First-principles data

La$_{5}$Co$_{19}$ in R-3m | DFT-r2SCAN | resistivity times mean free path along worst axis: 35.2 ×10⁻¹⁶ Ω m² | spin polarisation of current: 39 %
La$_{6}$GeSi$_{2}$Br$_{3}$ in C2/m | r2SCAN+rVV10 | resistivity times mean free path along worst axis: 33.3 ×10⁻¹⁶ Ω m²
Ca2Au3ZnSn4 in P-4m2 | DFT-r2SCAN | resistivity times mean free path along worst axis: 38.9 ×10⁻¹⁶ Ω m²
Sc3Mg2 in P4/mmm | DFT-r2SCAN | resistivity times mean free path along worst axis: 94.4 ×10⁻¹⁶ Ω m²
Ba$_{8}$In$_{3}$Ga$_{2}$ in Cmmm | DFT-r2SCAN | resistivity times mean free path along worst axis: 53.1 ×10⁻¹⁶ Ω m² | spin polarisation of current: -38 %
YTiP in P4/nmm | DFT-r2SCAN | resistivity times mean free path along worst axis: 46.6 ×10⁻¹⁶ Ω m² | spin polarisation of current: 27 %
CaPtGa in Pnma | DFT-r2SCAN | resistivity times mean free path along worst axis: 24.3 ×10⁻¹⁶ Ω m²
Y$_{4}$CuSe$_{3}$ in I4/mmm | DFT-r2SCAN | resistivity times mean free path along worst axis: 30.8 ×10⁻¹⁶ Ω m²
VRh3Al2 in P4/mmm | DFT-r2SCAN | resistivity times mean free path along worst axis: 23.3 ×10⁻¹⁶ Ω m²
Au$_{8}$In$_{3}$ in C2/m | DFT-r2SCAN | resistivity times mean free path along worst axis: 12.4 ×10⁻¹⁶ Ω m²
Sc$_{2}$AgIn$_{3}$ in Pmm2 | DFT-r2SCAN | resistivity times mean free path along worst axis: 22.5 ×10⁻¹⁶ Ω m²
Zr8ZnSn2 in C2/m | DFT-r2SCAN | resistivity times mean free path along worst axis: 22.2 ×10⁻¹⁶ Ω m² | spin polarisation of current: -1 %
V3Mo3Ge2 in R32 | DFT-r2SCAN | resistivity times mean free path along worst axis: 19.9 ×10⁻¹⁶ Ω m²
Ba$_{2}$Fe$_{2}$Ge$_{2}$N in C2/m | DFT-r2SCAN | resistivity times mean free path along worst axis: 109 ×10⁻¹⁶ Ω m²
SbP$_{5}$ in P2$_{1}$/m | DFT-r2SCAN | resistivity times mean free path along worst axis: 153 ×10⁻¹⁶ Ω m²
SnSb$_{3}$Te$_{6}$ in Cm | r2SCAN+rVV10 | resistivity times mean free path along worst axis: 70.9 ×10⁻¹⁶ Ω m²